Computed values

When W-site Nb (Nb_W) in MoWTa (I4mm) (20% Nb) is calculated with DFT-r2SCAN, the density of states within about 0.4 eV of the Fermi level is 0.475 states/eV per atom.
When N-site O (O_N) (next to 4 Hf and 2 Zr) in ordered Hf0.5Zr0.5N (Pmma) (1 in 16) is calculated with DFT-PBEsol, the density of states within about 0.4 eV of the Fermi level is 0.253 states/eV per atom.
When Pb substituting for Sb in a sheet of InSbTe3 (14.3% Pb) is calculated with PBE+D3(BJ) (remark: doubtful: the average over energy may be far from the value at the Fermi level itself, and can even change the other way), the density of states within about 0.4 eV of the Fermi level is 0.206 states/eV per atom.
We ran rSCAN on Ga-site Si (Si_Ga) in ordered Ga0.5In0.5Sb (P3m1) (25% Si) and found that its density of states within about 0.4 eV of the Fermi level is 0.182 states/eV per atom.
We ran DFT-PBEsol on Al-site Cd (Cd_Al) (next to 4 Ag and 8 Al) in Al4Ag3 (I4/mmm) (1 in 20) and found that its density of states within about 0.4 eV of the Fermi level is 0.308 states/eV per atom.
When C-site Si (Si_C) in rock-salt niobium carbide (6.25% Si) is calculated with DFT-PBEsol, the density of states within about 0.4 eV of the Fermi level is 0.364 states/eV per atom.
We ran DFT-PBE on Se-site P (P_Se) in NbMoS2Se2 (P-6m2) (1 in 8) and found that its density of states within about 0.4 eV of the Fermi level is 0.399 states/eV per atom.
When S-site Cl (Cl_S) in copper(I) sulfide (I4_1/amd) (1 in 8) is calculated with DFT (LDA), the density of states within about 0.4 eV of the Fermi level is 0.134 states/eV per atom.
We ran DFT (LDA) on P substituting for Si (site 3 of 9) in GeSi9C2 (Pm) (1 in 18) and found that its density of states within about 0.4 eV of the Fermi level is 0.133 states/eV per atom.
When Ni5PtPd2 (P4/mmm) is calculated with DFT-r2SCAN, the density of states within about 0.4 eV of the Fermi level is 1.132 states/eV per atom, the spin polarisation near the Fermi level is -72.73 % and the largest spin moment on one atom is 0.936 μB.
We ran DFT-PBE on neutral Pt on the Te site (Pt_Te) (site 2 of 3) in ordered PtSe1.25Te0.75 (P3m1) (36-atom cell) and found that its density of states within about 0.4 eV of the Fermi level is 0.307 states/eV per atom.
When Cu3SbSe4 (I-42m) is calculated with DFT-PBEsol (remark: doubtful: the average over energy may be far from the value at the Fermi level itself, and can even change the other way), the density of states within about 0.4 eV of the Fermi level is 0.419 states/eV per atom.
We ran DFT (LDA) on Nb3As3I2Br (Cm) and found that its density of states within about 0.4 eV of the Fermi level is 0.583 states/eV per atom.
When Mg substituting for Ti (site 2 of 2) in HfTi2TaSi8 (Pm) (1 in 4) is calculated with optB88-vdW, the density of states within about 0.4 eV of the Fermi level is 0.314 states/eV per atom.
We ran DFT-r2SCAN on Nb3C2I (P-3m1) and found that its density of states within about 0.4 eV of the Fermi level is 0.439 states/eV per atom.
We ran AM05 on Ca-site Hf (Hf_Ca) in cubic Laves phase Pd2Ca (25% Hf) and found that its density of states within about 0.4 eV of the Fermi level is 0.517 states/eV per atom.